Calculated properties

V3Mo (Fm-3m), neutral V vacancy (next to 4 Mo and 4 V), 32-atom cell, V-rich by r²SCAN+D3(BJ)+SOC → E_f 3.0 eV
SnSi5C4Ge2 (Pm), neutral silicon vacancy (V_Si) (site 3 of 5), 24-atom cell, chemical potentials of the pure elements by HSE06 hybrid DFT (remark: doubtful: it includes the strain energy of another functional's geometry) → E_f -1.1 eV
Ti5Te4 (titanium telluride) (I4/m), neutral titanium vacancy (V_Ti) (12-fold site), 27-atom supercell, Ti-rich conditions by revTPSS (remark: doubtful: it includes the strain energy of another functional's geometry) → E_f 2.2 eV
Ga3AlAs4 (gallium aluminum arsenide) (R3m), neutral gallium on the aluminum site (Ga_Al) (site 2 of 2), 48-atom cell, chemical potentials of the pure elements by DFT-LDA (remark: doubtful: it includes the strain energy of another functional's geometry) → E_f 0.3 eV
Ti3HfGe2Si6 (C2), neutral germanium vacancy (V_Ge) (10-fold site), 36-atom cell, chemical potentials of the pure elements by r2SCAN meta-GGA → E_f 2.0 eV
VRh2Ga (P4/mmm), neutral Ga-on-Rh antisite, 32-atom cell, from the pure elements by TM (remark: doubtful: it includes the strain energy of another functional's geometry) → E_f 1.0 eV
LaCo2BP (I4mm), neutral La vacancy, 25-atom cell, from the pure elements by OFR2 (remark: doubtful: it includes the strain energy of another functional's geometry) → E_f 3.5 eV
Ti-Ta-Co-Pt compound TiTaCo4Pt2 (Pmm2), neutral titanium on the tantalum site (Ti_Ta), 32-atom cell, chemical potentials of the pure elements by PET-OMat-S (machine-learned potential) → E_f -0.6 eV
Al5InN5P (Cm), neutral hydrogen interstitial defect (H_i), 36-atom cell, chemical potentials of the pure elements by HSE06 hybrid DFT (remark: doubtful: it includes the strain energy of another functional's geometry) → E_f 2.4 eV
Ga2B4As3Sb3 (P3m1), neutral antimony vacancy (V_Sb) (site 3 of 3), 36-atom cell, chemical potentials of the pure elements by SCAN+rVV10 (remark: doubtful: it includes the strain energy of another functional's geometry) → E_f 2.3 eV
La6PtSe5 (C2/m), neutral O interstitial, 36-atom cell, from the pure elements by HSE06 hybrid DFT (remark: doubtful: it includes the strain energy of another functional's geometry) → E_f -4.1 eV
Ga5InAsSb5 (P2), neutral arsenic on the antimony site (As_Sb) (site 2 of 3), 24-atom cell, chemical potentials of the pure elements by GGA-PBEsol → E_f -0.2 eV
NbHf6C4N3 (Cm), neutral carbon vacancy (V_C) (site 3 of 4), 42-atom cell, chemical potentials of the pure elements by r2SCAN meta-GGA → E_f 1.7 eV
TiTaIr2Co4 (Pmm2), neutral Ir-on-Ti antisite, 32-atom cell, from the pure elements by r2SCAN meta-GGA → E_f 2.9 eV
InGa3PAs3 (Pmm2), neutral Ga vacancy (next to 4 As), 32-atom cell, from the pure elements by HSE06 hybrid DFT (remark: doubtful: it includes the strain energy of another functional's geometry) → E_f 4.3 eV
ReOF2, neutral fluorine vacancy (V_F) (site 2 of 2) in a sheet, 32-atom cell, chemical potentials of the pure elements by BEEF-vdW (remark: doubtful: it includes the strain energy of another functional's geometry) → E_f 3.4 eV